Simulation summary

With MS1, we obtain for TiNiGe4 [F222] a calculated Eg of 0.00 eV.